Computed values

Formula; Symmetry; Functional; Result
PbLa₂SrO₆; R3̄; SevenNet-l3i5 (machine-learned potential); "VRH shear modulus G 37.61 GPa; E_Hill 96.01 GPa; elastic constant C11 163.5 GPa; elastic constant C12 71.98 GPa; elastic constant C13 26.41 GPa; elastic constant C33 102.0 GPa"
CuRhMg₄; I422; PET-OMat-S (machine-learned potential); "VRH shear modulus G 26.95 GPa; E_Hill 70.51 GPa; elastic constant C11 85.84 GPa; elastic constant C12 64.58 GPa; elastic constant C13 33.01 GPa; elastic constant C33 118.2 GPa"
RhV₂Si₂; P4/mbm; PET-OMat-S (machine-learned potential); "VRH shear modulus G 94.68 GPa; E_Hill 240.2 GPa; elastic constant C11 343.9 GPa; elastic constant C12 127.3 GPa; elastic constant C13 135.5 GPa; elastic constant C33 171.7 GPa"
Al₃Rh₅; Cmmm; PET-OMat-S (machine-learned potential); "VRH shear modulus G 78.96 GPa; E_Hill 208.9 GPa; Poisson's ratio (Voigt–Reuss–Hill average) 0.323; polycrystalline longitudinal sound velocity 5.816 km/s; vt (polycrystal) 2.974 km/s; Debye temperature from elastic wave velocities 413.1 K"
ordered Sn₀.₄Ge₀.₆; Imm2; SevenNet-l3i5 (machine-learned potential); "VRH shear modulus G 15.61 GPa; E_Hill 42.70 GPa; highest zone-center phonon frequency of the computed cell 218.2 1/cm; Poisson's ratio (Voigt–Reuss–Hill average) 0.368; calculated Vickers hardness (empirical relation) 2.356 GPa; polycrystalline longitudinal sound velocity 3.728 km/s"
KSbF6; Fm-3m; PBEsol; "VRH shear modulus G 5.47 GPa; E_Hill 14.74 GPa; elastic constant C11 42.14 GPa; elastic constant C12 2.97 GPa; elastic constant C44 1.42 GPa"
ZnHgSnGeP4; I-4; PET-OMat-S (machine-learned potential); "VRH shear modulus G 36.02 GPa; E_Hill 90.87 GPa; elastic constant C11 95.73 GPa; elastic constant C12 47.17 GPa; elastic constant C13 48.19 GPa; elastic constant C33 92.90 GPa"
Sc₆Mg₂BO; Fm3̄m; SevenNet-0 (machine-learned potential); "VRH shear modulus G 17.27 GPa; E_Hill 48.66 GPa; elastic constant C11 119.1 GPa; elastic constant C12 73.60 GPa; elastic constant C44 14.35 GPa; Poisson's ratio (Voigt–Reuss–Hill average) 0.409"
AuTi₆Te₂; P6̄2m; PET-OMAD-S (machine-learned potential); "VRH shear modulus G 47.35 GPa; E_Hill 126.3 GPa; elastic constant C11 200.2 GPa; elastic constant C12 88.35 GPa; elastic constant C13 103.3 GPa; elastic constant C33 151.6 GPa"
CuRh₃Ir; Cm; PET-OMat-S (machine-learned potential); "VRH shear modulus G 116.1 GPa; E_Hill 299.3 GPa; highest zone-center phonon frequency of the computed cell 216.3 1/cm; Poisson's ratio (Voigt–Reuss–Hill average) 0.289; polycrystalline longitudinal sound velocity 5.353 km/s; vt (polycrystal) 2.918 km/s"
half-Heusler BiPdSc; -; PBEsol; "VRH shear modulus G 41.28 GPa; E_Hill 108.7 GPa; elastic constant C11 143.9 GPa; elastic constant C12 75.79 GPa; elastic constant C44 46.94 GPa; Poisson's ratio (Voigt–Reuss–Hill average) 0.316"
GaZn₂CuSr; Imm2; PET-MAD-S 1.6 (machine-learned potential); "VRH shear modulus G 27.71 GPa; E_Hill 72.09 GPa; Poisson's ratio (Voigt–Reuss–Hill average) 0.301; polycrystalline longitudinal sound velocity 4.011 km/s; vt (polycrystal) 2.141 km/s; Debye temperature from elastic wave velocities 265.4 K"
potassium metaphosphate (KPO₃); R3m; SevenNet-0 (machine-learned potential); "VRH shear modulus G 3.94 GPa; E_Hill 10.59 GPa; elastic constant C11 27.02 GPa; elastic constant C12 9.63 GPa; elastic constant C13 4.40 GPa; elastic constant C33 16.39 GPa"
WMo₂Si₆; C222; PBEsol; "VRH shear modulus G 159.5 GPa; E_Hill 387.2 GPa; Poisson's ratio (Voigt–Reuss–Hill average) 0.214; polycrystalline longitudinal sound velocity 7.607 km/s; vt (polycrystal) 4.587 km/s; Debye temperature from elastic wave velocities 638.1 K"
Ni₂Ge₃O₈; C2/m; PBEsol; "VRH shear modulus G 74.34 GPa; E_Hill 192.9 GPa; maximum atom-resolved spin moment 1.556 Bohr magnetons; Poisson's ratio (Voigt–Reuss–Hill average) 0.298; polycrystalline longitudinal sound velocity 6.644 km/s; vt (polycrystal) 3.567 km/s"
B₂Al₄Sb₅As; P3m1; PBEsol; "VRH shear modulus G 35.28 GPa; E_Hill 89.50 GPa; elastic constant C11 109.0 GPa; elastic constant C12 38.97 GPa; elastic constant C13 34.61 GPa; elastic constant C33 149.7 GPa"